According to binary-encounter-Bethe (BEB) theory on Hartree-Fock orbitals with an ωB97M-V threshold, gaseous InOF (name: fluorooxoindium) (remark: not checked against measurements) has an electron-impact total ionization cross section (TICS) at 70 eV of 6.58 Å², an electron-impact total ionization cross section (TICS) at 100 eV of 6.78 Å², an electron-impact total ionization cross section (TICS) at 200 eV of 5.99 Å², an electron-impact total ionization cross section (TICS) at 500 eV of 3.89 Å² and an electron-impact total ionization cross section (TICS) at 1000 eV of 2.47 Å². According to PBEsol (partly with r2SCAN force constants) + T-matrix and Boltzmann transport, Na at the B position (Na_{B}) in c-boron nitride (defect density 1e20 cm-3, +1 charge state, 3 unpaired spins, electron-phonon scattering not included) (remark: the same calculation in r2SCAN missed its lab check on dopants that give free carriers; the defect's scattering is probably a little low; leaves out scattering by the defect's spin or reorientation; from a small supercell, whose images affect the defect strongly) has a reduction in lattice thermal conductivity at room temperature of 61 % and a Δ(1/κ) at room temperature of 1.8 m K/kW. At the detailed balance with unit sticking on RPBE//rev-vdW-DF2 level, CH₂CHI* on Pt(111) (remark: the same calculation in rev-vdW-DF2 missed its lab check on binding energies) shows a log10 of the desorption rate constant in s⁻¹ at 200 °C of 9.3, a log10 of the desorption rate constant in s⁻¹ at 300 °C of 10.8 and a log10 of the desorption rate constant in s⁻¹ at 400 °C of 11.8. At the HSE06-D3//r2SCAN+rVV10 level, CF₂ adsorbed on H-terminated Ge(100)-(2×1) with one H per dimer atom (molecular adsorbate, areal density 0.78 nm⁻²) (remark: not checked against measurements; at best metastable, as a reacted form is lower in r2SCAN+rVV10) shows an adsorbate binding energy Eb (more negative = stronger binding) of -0.13 eV. At the ωB97M-V//ωB97X-D3(BJ) level, the gas-phase ion-pair formation e⁻ + TaOI2 → TaOI⁺ + I⁻ + e⁻ (remark: not checked against measurements) shows a minimum energy thermochemically required for the reaction at 0 K of 8.52 eV. According to r2SCAN+rVV10, the reaction O-H* + (O)2Hf(C5H5)(NMe2)* → (O)3Hf(C5H5)* + HNMe2 (later ligand exchange; following O-H* + HfCp(NMe2)3 → O-Hf(C5H5)(NMe2)2* + HNMe2 and then O-H* + O-Hf(C5H5)(NMe2)2* → (O)2Hf(C5H5)(NMe2)* + HNMe2; the grafted Hf is bonded to two O of the surface) on amorphous SiO₂ with 4.1×10¹⁴ OH/cm² (surface cell area 1.45 nm²) (remark: this method missed its lab check on barriers; a lower path may exist; may be largely strain; one patch of a glass that a learned potential made) has an activation energy of 2.36 eV and a reverse reaction barrier relative to the adsorbed product state of 3.44 eV. According to LAK on r2SCAN geometries, an In atom (neighbours O at 2.09, 2.10, 2.14, 2.23, 2.26 and 2.51 Å; nearest metal Ga at 2.99 Å; 2.77 Å from the defect) at interstitial H (charge +1; as a hydroxyl; nearest metals Ga at 2.3 Å, Zn at 2.5 Å, Zn at 2.7 Å, In at 2.8 Å and In at 3.5 Å) in amorphous InGaZnO₄ generated with a cooling rate of 270 K/ps (remark: such values missed their lab check, which had only other elements; a learned potential made the glass; includes a lasting rearrangement of the glass) has a C_Q (e²qQ/h) of ¹¹⁵In of 283 MHz and a quadrupole asymmetry parameter η of 0.25. At the PBE0-D3(BJ)/SMD//B3LYP-D4 level, F⁻-induced Ge-Ge bond breaking in GeH₂F-GeH₃ (a germanium cluster model) in water (direct reaction in 1 M etchant without forming an adduct, 3 extra explicit solvent waters) (remark: this method missed its lab check; the change with temperature is unreliable; ωB97M-V's barriers for Ge and SiGe are far above those from measured etch rates) shows a common logarithm of the transition-state theory (TST) rate per bond per second in 1 molar etchant at 80 °C of -7.8. According to ωB97M-V//r2SCAN+rVV10, the reaction Mo(CO)6 → Mo(CO)5* + CO at a full inhibitor layer of 2,2,6,6-tetramethyl-3,5-heptanedione (enol) (bound by Hthd + NH2* → C11H19O2* + NH3; 1.7 per nm²) on amorphous Si3N4 with 4.3 NH2 and 4.3 NH per nm² (1.16 nm² cell) (remark: not checked against measurements; from a constrained structure, not a true saddle; its edge-sharing tetrahedra may be unusually reactive; one patch of a glass that a learned potential made; the slab has a lower form) has a TS energy relative to separated reactants of 5.10 eV, an activation barrier relative to the adsorbed state of 5.60 eV and an ETS(inhibited) − ETS(uninhibited), each at its best site of 4.53 eV. At the r2SCAN+rVV10 level, perovskite (CaTiO₃)_8 containing 2 substitutional Sn at Ti positions (one quasirandom arrangement, vanishing stress tensor, sp. gr. P21) (remark: not checked against measurements) shows a mean bond distance around Ca of 2.453 Å, a length of the shortest bond to any calcium atom of 2.294 Å, an effective coordination number of Ca of 7.4, a maximum Ca displacement from the ideal position of 0.30 Å, a mean bond distance around Sn of 2.039 Å and a length of the shortest bond to any tin atom of 2.019 Å. At the RPBE level, Ir5 cluster on Cu(100) (most favorable adsorption geometry found, cluster unreacted with the surface) (remark: the same calculation in r2SCAN+rVV10 missed its lab check; a larger cell may hold a lower, longer shape) shows an Eb = [n E_adatom/slab − E_cluster/slab − (n − 1) E_slab]/n of 0.89 eV, an energy to remove one atom from the cluster as an isolated adatom of 1.03 eV, an E/atom above the bulk metal of 1.34 eV and a binding energy per atom relative to free atoms (positive = bound) of 5.19 eV. At the r²SCAN level, the C vacancy at the C core of the basal 30° Shockley partial in SiC (carborundum) [P6₃mc] (4H polytype, Burgers vector 1/3⟨1-100⟩, line along ⟨11-20⟩, glide plane (0001), core structure: glide set, with its core atoms paired along the line, one defect per 12.3 Å of line) shows a lowest-energy site to core center distance (q = 0) of 0.5 Å and an excess Voronoi volume, in the undecorated dislocation core, of the lowest-energy site for defect charge 0 of -3.6 %. According to GGA-PBEsol, polar orthorhombic (Pca21) Hf0.5Zr0.5O2 with Mn on 3.12% of the cation sites and compensating vacancies on 1.56% of the O sites (stress-free, one quasi-random Zr16Hf15MnO63 cell, uniform polarization reversal with the polar and spacer layers swapping roles) (remark: not checked against measurements; another path to the same state is lower) has a polarization switching barrier of 103.1 meV per formula unit. At the r²SCAN level, a free-standing 2.99 nm thick (100) film of Nb (columbium) [Im3̄m] (18 ML, T = 300 K, I ∥ [001], atomic-sphere projection) shows a proportion of conductance from surface states in the ballistic limit (weight within 5 Å of the surface exceeding 75%) of 2 %. According to r2SCAN+rVV10//rev-vdW-DF2, the reaction Rh(hfac)(CO)2(g) + 7 H2O(g) → Rh(s) + CF3CHO(g) + 5 CO2(g) + 11/2 H2(g) + 3 HF(g) (hfac: hexafluoroacetylacetonate) (remark: this method missed its lab check, putting depositions too far uphill) has a reaction energy from total electronic energies of 1.38 eV, a ΔG at 200 °C with each gas at 1 bar of -3.61 eV, a ΔG at 300 °C with each gas at 1 bar of -4.41 eV and a ΔG at 400 °C with each gas at 1 bar of -5.22 eV. According to r2SCAN+rVV10, a threefold-coordinated N with a dangling bond (bonded to two Si and one Ga) near Si₃N₄/Al₀.₂₅Ga₀.₇₅N interfaces on polar Al₀.₂₅Ga₀.₇₅N faces (1.1 Å into the amorphous Si3N4 from interface 1, the metal face, (0001), of Al0.25Ga0.75N against Si3N4, total charge 0, reaction: N• + H2 → N-H + H) (remark: one path at one site in one model; the released atom ends up bonded, not free; not checked against measurements) has a relative energy of the initial state (zero: separated neutral dangling bond and H₂ gas molecule) of 1.71 eV, a final-state energy relative to the isolated neutral dangling bond and gas-phase H₂ of 0.01 eV and a ΔE_rxn (separated reactants → separated products) of 0.60 eV.